Simulation summary

## β-Si3N4 (P6_3/m, hexagonal), complex of interstitial H and a Ti dopant on a Si site, charge -2, spin 1/2, about Cs symmetry, nucleus: N with 2 Si at 1.67 Å and 1 Ti at 1.93 Å, 1.93 Å from the atom with the most spin
r2SCAN on HSE06 geometries results
remark: in a test radical the isotropic part was over 25% off the all-electron value
isotropic part of the nitrogen-14 hyperfine tensor: -4.04 MHz
b(¹⁴N) in A∥ = a + 2b: -0.27 MHz

## Si2N2O (Cmc2_1, orthorhombic), complex of interstitial H and a B dopant on a Si site, charge -1, spin 1/2, about C1 symmetry, nucleus: N with 3 Si at 1.71 to 1.74 Å, 2.59 Å from the atom with the most spin
PBEsol on HSE06 geometries results
remark: this charge is never the stable one
isotropic part of the nitrogen-14 hyperfine tensor: 4.76 MHz
b(¹⁴N) in A∥ = a + 2b: 1.79 MHz
quadrupolar coupling constant C_Q for nitrogen-14: -2.09 MHz
spin-up minus spin-down electron count in the atom's Voronoi cell: 0.031 electrons

## hexagonal GaN, complex of a missing N atom and a missing Ga atom, charge +3, spin 3/2, about Cs symmetry, nucleus: N with 4 Ga at 1.93 to 1.96 Å, 2.99 Å from the atom with the most spin, mean of 2 alike
DD-PBE0 on HSE06 geometries results
remark: a state with opposed spins is lower; the ground state is unsure
isotropic part of the nitrogen-14 hyperfine tensor: 1.45 MHz
b(¹⁴N) in A∥ = a + 2b: 0.87 MHz
quadrupolar coupling constant C_Q for nitrogen-14: 0.24 MHz
spin-up minus spin-down electron count in the atom's Voronoi cell: 0.046 electrons

## zincite (ZnO), N dopant on an O site, charge +2, spin 1/2, about Cs symmetry, nucleus: N with 1 O at 1.36 Å and 3 Zn at 1.93 to 2.13 Å, part of the defect and with the most spin
DD-PBE0 on HSE06 geometries results
remark: this charge is never the stable one
isotropic part of the nitrogen-14 hyperfine tensor: 19.0 MHz
b(¹⁴N) in A∥ = a + 2b: 27.0 MHz
quadrupolar coupling constant C_Q for nitrogen-14: -5.35 MHz
spin-up minus spin-down electron count in the atom's Voronoi cell: 0.506 electrons

## wurtzite AlN, antisite N on the Al sublattice, charge +1, spin 1/2, about Cs symmetry, nucleus: N with 3 N at 1.44 to 1.45 Å, part of the defect and with the most spin
DD-PBE0 on HSE06 geometries results
isotropic part of the nitrogen-14 hyperfine tensor: 97.2 MHz
b(¹⁴N) in A∥ = a + 2b: 34.4 MHz
quadrupolar coupling constant C_Q for nitrogen-14: -4.63 MHz
spin-up minus spin-down electron count in the atom's Voronoi cell: 0.541 electrons

## 4H-SiC (P63mc), N on C's site next to a vacancy of Si, 4H polytype, charge 0, spin 3/2, on the hexagonal site of C and the quasi-cubic site of Si, about Cs symmetry, nucleus: N with 3 Si at 1.78 Å, part of the defect, 3.47 Å from the atom with the most spin
HSE06 results
remark: a state with opposed spins is lower; not HSE06's ground state
isotropic part of the nitrogen-14 hyperfine tensor: 2.05 MHz
b(¹⁴N) in A∥ = a + 2b: 0.77 MHz
quadrupolar coupling constant C_Q for nitrogen-14: -2.18 MHz
EFG asymmetry (V_xx − V_yy)/V_zz: 0.13
spin-up minus spin-down electron count in the atom's Voronoi cell: 0.046 electrons
spin-up minus spin-down s occupation in the atom's PAW sphere: 0.003 electrons

## hexagonal BN, complex of interstitial H and interstitial H, at the measured lattice, charge -1, spin 1/2, about C2h symmetry, nucleus: N with 3 B at 1.43 to 1.49 Å, 2.25 Å from the atom with the most spin, mean of 4 alike
r2SCAN on HSE06 geometries results
remark: this charge is never the stable one; in a test radical the isotropic part was over 25% off the all-electron value
isotropic part of the nitrogen-14 hyperfine tensor: 7.80 MHz
b(¹⁴N) in A∥ = a + 2b: 2.14 MHz

## monoclinic HfO2 (P21/c), N on O's site next to a vacancy of O, charge 0, spin 1/2, on the O site with 4 Hf at a mean 2.20 Å and the O site with 3 Hf at a mean 2.08 Å, about C1 symmetry, nucleus: N with 4 Hf at 2.08 to 2.20 Å, part of the defect, 4.38 Å from the atom with the most spin
PBEsol on HSE06 geometries results
isotropic part of the nitrogen-14 hyperfine tensor: 3.06 MHz
b(¹⁴N) in A∥ = a + 2b: 1.64 MHz
spin-up minus spin-down electron count in the atom's Voronoi cell: 0.059 electrons